DFT results

formula; system; functional; remark; result
hydroxylated (001)-oriented monoclinic HfO2 surface with 7.6 × 10¹⁴ bridging OH/cm²; band of the antisymmetric Hf-O stretch of OH bonded to two Hf (one mode per cell) at the reacting site after the step O-H* + O-MoO2Cl* → (O)2MoO2* + HCl (earlier: MoO2Cl2 binds at O-H and loses Cl as HCl), cell area 1.1 nm²; r2SCAN+rVV10; "not checked against measurements; the product may have lower forms; less sure, as it couples to atoms that were held"; absolute IR intensity A per cell (E-field perpendicular to the surface) 0.7 km/mol
bare TiN(100); ordered monolayer of the phosphonic acid C6H6F9O3P (R-PO(OH)2 → RPO3H* + ½ H2, R = 1H,1H,2H,2H-perfluorohexyl), 3.2 molecules per nm², 2 per cell; optB88-vdW on rev-vdW-DF2 geometries; "this kind of calculation missed its lab check; such changes were mostly too negative; noisy by about 0.05 eV"; Φ_coated − Φ_uncoated 1.57 eV
amorphous Zr2Al2O7; one Ar atom; r2SCAN+rVV10; "not checked against measurements; a learned potential made the glass"; "E_sol (most stable site, vs. free gas, < 0 if bound, median of 5 cells) 1.29 eV; ΔE_sol with ZPE (most stable site, relative to the free gas, < 0 if bound, median of 5 cells) 1.32 eV"
reaction Zr(MeCp)2(CH3)* → Zr(MeCp)2* + CH3* on Si-terminated ZrSi2(021) (axes c < a < b); -; harmonic transition-state theory on r2SCAN+rVV10//rev-vdW-DF2; "the same calculation in rev-vdW-DF2 missed its lab check on barriers; the barrier may be too low, as DFT didn't follow the whole path"; "log10 of the rate constant of the forward reaction in s⁻¹ at 200 °C 7.2; log10 of the rate constant of the forward reaction in s⁻¹ at 300 °C 8.3; log10 of the rate constant of the forward reaction in s⁻¹ at 400 °C 9.0; lg(k_rev/s⁻¹) at 300 °C, site-normalised, unit coverages -3.2"